Computed values

1. free-standing (101) slab of polar orthorhombic (Pca21) Hf<sub>0.5</sub>Zr<sub>0.5</sub>O<sub>2</sub> with 12 cation layers, polar axis [001], Hf planes alternating with Zr planes, adsorbed F⁻ (positive face) and F on O sites (negative face), each at a coverage of 1 per 37 Å²: PBEsol on r2SCAN+rVV10 geometries (remark: not checked against measurements; the bare film is only metastable) formation energy per surface charge pair from the bare film and HF, with H<sub>2</sub>O as byproduct (negative values are favorable) -4.353 eV
2. free-standing (101) slab of polar orthorhombic (Pca21) ZrO<sub>2</sub> with 8 cation layers, polar axis along c, 1 × (O → 2 F) per face per 37 Å² cell, face polarity as cut: r2SCAN on r2SCAN+rVV10 geometries (remark: not checked against measurements; the film left that phase as it relaxed, and what it became depends on the search; the bare film is only metastable) formation energy of the F-substituted slab from the clean slab and HF with loss of H<sub>2</sub>O, per O replaced by 2 F (negative if favourable) -3.686 eV
3. free-standing (101) slab of polar orthorhombic (Pca21) HfO<sub>2</sub> with 8 cation layers, polar c axis, 2 N substituting 3 O, 1 times on each face per 36 Å² cell, positive and negative faces as set by the polarization at the cut: LDA on r2SCAN+rVV10 geometries (remark: not checked against measurements; the film left that phase as it relaxed, and what it became depends on the search; the bare film is only metastable) reaction energy ΔE of the bare slab with NH<sub>3</sub>, giving off H<sub>2</sub>O, per 3 O removed and 2 N incorporated (ΔE < 0 favourable) 4.029 eV